{"formula": "Rh₅Sc₂B₂Ge", "sg": "P4/mbm", "xc": "MS0", "density of electronic states g(E) within roughly 0.4 eV on either side of the Fermi level [states/eV per atom]": 0.238}
{"formula": "YCu3Ga2", "sg": "P63/mmc", "xc": "HSE06", "remark": "doubtful: it includes the strain energy of another functional's geometry", "heat of formation [eV per atom]": -0.37}
{"formula": "Y4SiGeS2", "sg": "I-4m2", "case": "Bi substituting for Ge, 1 in 4", "xc": "LDA", "density of electronic states g(E) within roughly 0.4 eV on either side of the Fermi level [states/eV per atom]": 0.218}
{"formula": "InCuAu", "case": "(001) surface slab, roughly 14 angstroms thick, using the ordered phase's crystallographic axes", "xc": "PBEsol+D3(BJ)", "density of electronic states g(E) within roughly 0.2 eV on either side of the Fermi level [states/eV per atom]": 0.319}
{"formula": "Pt4PdCu4", "sg": "I4/mmm", "case": "(110) surface, 11.3 Å film", "xc": "r²SCAN", "density of electronic states g(E) within roughly 0.2 eV on either side of the Fermi level [states/eV per atom]": 0.810}
{"formula": "VNbCSn", "sg": "P6̄m2", "case": "(112̄0) slab, film thickness 7.9 Å", "xc": "HSE06", "density of electronic states g(E) within roughly 0.2 eV on either side of the Fermi level [states/eV per atom]": 0.471}
{"formula": "CuCsF₃", "sg": "P4/mbm", "case": "(100) slab, film thickness 6.4 Å", "xc": "EV93", "remark": "doubtful", "E_vac − EF [eV]": 4.87}
{"formula": "ordered Mg₀.₆Zn₀.₄", "sg": "Immm", "case": "(100) slab, film thickness 6.6 Å", "xc": "r2SCAN+D3(BJ)", "E_vac − EF [eV]": 3.97}
{"formula": "CdSbSe2I", "sg": "C2/m", "xc": "rev-vdW-DF2", "harmonic mean of the directional hole effective masses [m_e]": 0.796}
{"formula": "SnAuPt₄", "sg": "P2₁/m", "xc": "r2SCAN+SOC", "remark": "doubtful: it includes the strain energy of another functional's geometry", "heat of formation [eV per atom]": -0.15}
{"formula": "Cs4IrO4", "sg": "C2/m", "xc": "HSE06", "remark": "doubtful: the run may have ended in a false, metastable or unconverged electronic or spin state", "magnetization M [Bohr magnetons per atom]": 0.11}
{"formula": "FeSi2", "sg": "Cmce", "case": "Cd substituting for Si (site 2 of 2), 3.12% Cd", "xc": "r2SCAN+rVV10", "net magnetic moment of the simulation cell (spin only) [μ_B]": 2, "largest local spin magnetic moment μ_spin [μ_B]": 1.437}
{"formula": "ordered SrS₀.₂₅Se₀.₇₅", "sg": "P2/c", "xc": "PBEsol", "remark": "doubtful", "electron band mass [m_e]": 0.38}
{"formula": "AuSrP", "sg": "P6₃/mmc", "case": "Pb-on-Au substitution, substitution level 1/8", "xc": "r²SCAN", "computed energy gap between occupied and unoccupied states [eV]": 0.000}
{"formula": "In₈Pt₆Si", "sg": "R3̄", "xc": "r2SCAN+SOC", "density of electronic states g(E) within roughly 0.4 eV on either side of the Fermi level [states/eV per atom]": 0.238}
{"formula": "Sc₅AsTe₅", "sg": "C2/m", "xc": "r²SCAN", "density of electronic states g(E) within roughly 0.4 eV on either side of the Fermi level [states/eV per atom]": 0.407}
{"formula": "ZnGa2SiAs4", "sg": "I-42m", "xc": "rVV10", "remark": "doubtful: the gap is so narrow that the bands may be inverted", "harmonic mean of the directional hole effective masses [m_e]": 0.050}
{"formula": "Rb₂SbF₅", "sg": "Cmcm", "case": "(001) slab, film thickness 6.8 Å", "xc": "SevenNet-l3i5 (machine-learned potential)", "surface energy σ [J/m2]": 0.21}
{"formula": "layered perovskite VSr₂O₄", "case": "(100) slab, film thickness 9.4 Å", "xc": "r2SCAN+rVV10", "remark": "doubtful: it includes the strain energy of another functional's geometry", "surface energy σ [J/m2]": 1.36}
{"formula": "Mo₃Nb₂Se₁₀", "sg": "Cm", "case": "freestanding sheet, 1L", "xc": "HSE06+D3(BJ)", "computed minimum vertical band gap [eV]": 0.544}
{"formula": "ZnHg₃CdSe₅", "sg": "Imm2", "case": "Bi-on-Se substitution (site 4 of 5), substitution level 1/15", "xc": "TM", "remark": "doubtful: it includes the strain energy of another functional's geometry", "energy of substitution [eV]": 2.01}
{"formula": "Ga₂Co₃Fe₃", "sg": "Pmmm", "xc": "r²SCAN", "density of electronic states g(E) within roughly 0.4 eV on either side of the Fermi level [states/eV per atom]": 0.508, "spin polarisation of the electronic states near the Fermi level [%]": -35.55, "largest local spin magnetic moment μ_spin [μ_B]": 2.959}
{"formula": "Pt2Pd2Sn", "sg": "C2/m", "case": "(100) surface, 9.4 Å film", "xc": "r²SCAN", "surface energy σ [J/m2]": 1.46}
{"formula": "VInCsCl₆", "sg": "P312", "case": "(112̄0) slab, film thickness 13.0 Å", "xc": "HISS", "remark": "not the ground state", "ionisation energy [eV]": 6.67}